ZrTaSn$_{2}$S$_{8}$ (P2/m), at the lattice parameters of ZrTaSn$_{2}$Se$_{8}$
functional: DFT-LDA
mean density of states in a window of roughly ±0.4 eV centred on E$_{F}$: 0.253 states/eV per atom

TiIrSi (Pnma), 10 GPa
functional: rSCAN
mean density of states in a window of roughly ±0.4 eV centred on E$_{F}$: 0.578 states/eV per atom

Lu$_{6}$Se$_{5}$ (C2/m), +0.8% equibiaxial strain in (001)
functional: HSE
mean density of states in a window of roughly ±0.4 eV centred on E$_{F}$: 0.459 states/eV per atom

manganese dihydride (MnH2) (No. 139), at 15 GPa
functional: rVV10
remark: not the ground state
mean density of states in a window of roughly ±0.4 eV centred on E$_{F}$: 0.861 states/eV per atom
largest on-site spin moment: 0.000 μ_B

Cu$_{3}$IrZn$_{8}$ (Pm$\bar{3}$m)
functional: GGA-PBEsol
mean density of states in a window of roughly ±0.4 eV centred on E$_{F}$: 0.366 states/eV per atom

NbS$_{2}$ (P6$_{3}$/mmc), [11$\bar{2}$0] axis strained uniaxially by -3%
functional: GFN1-xTB (tight binding)
remark: doubtful: it relaxed to a cell whose proportions differ from the given one's by over 8%
mean density of states in a window of roughly ±0.4 eV centred on E$_{F}$: 0.900 states/eV per atom
energy relative to the unstrained structure: 3.782 meV/atom
tension-positive uniaxial stress: -3.063 GPa

Ti$_{3}$MoSi$_{4}$C$_{8}$ (R3m)
functional: optB88-vdW
mean density of states in a window of roughly ±0.4 eV centred on E$_{F}$: 0.244 states/eV per atom

Ti$_{3}$VSiC$_{2}$ (Cmcm)
functional: HSE
mean density of states in a window of roughly ±0.4 eV centred on E$_{F}$: 0.264 states/eV per atom

CH4Bi2O (P-421m), at 3 GPa
functional: vdW-DF3-opt1
mean density of states in a window of roughly ±0.4 eV centred on E$_{F}$: 0.181 states/eV per atom

Ta$_{2}$V$_{2}$CrRh (Pm)
functional: optB88-vdW
mean density of states in a window of roughly ±0.4 eV centred on E$_{F}$: 0.829 states/eV per atom

CoSi$_{2}$ (Pnnm)
functional: rSCAN
mean density of states in a window of roughly ±0.4 eV centred on E$_{F}$: 0.384 states/eV per atom

YGa$_{3}$ (I4/mmm)
functional: optB88-vdW
mean density of states in a window of roughly ±0.4 eV centred on E$_{F}$: 0.500 states/eV per atom

Fe$_{2}$Mn (C2/m)
functional: r²SCAN
mean density of states in a window of roughly ±0.4 eV centred on E$_{F}$: 0.865 states/eV per atom
largest on-site spin moment: 2.279 μ_B

Fe$_{2}$Pt$_{3}$Pd$_{7}$ (C2/m), +1.8% shear, axes [010] and [100]
functional: HSE
mean density of states in a window of roughly ±0.4 eV centred on E$_{F}$: 0.502 states/eV per atom
spin polarization near E$_{F}$: -48.51 %
largest on-site spin moment: 3.814 μ_B
energy relative to the unstrained structure: 1.255 meV/atom
shearing stress (τ): 1.480 GPa

Hf$_{7}$Rh$_{6}$ (R$\bar{3}$m), at the lattice parameters of Ta$_{7}$Rh$_{6}$
functional: r²SCAN
mean density of states in a window of roughly ±0.4 eV centred on E$_{F}$: 0.686 states/eV per atom

Zr$_{3}$Co$_{3}$Zn$_{2}$Hg (Amm2), -3% equibiaxial strain in (001)
functional: GGA-PBEsol
mean density of states in a window of roughly ±0.4 eV centred on E$_{F}$: 0.827 states/eV per atom
spin polarization near E$_{F}$: -2.49 %
largest on-site spin moment: 0.341 μ_B
energy relative to the unstrained structure: 14.98 meV/atom
direction-averaged in-plane stress σ$_{ip}$ (positive for tension): -5.192 GPa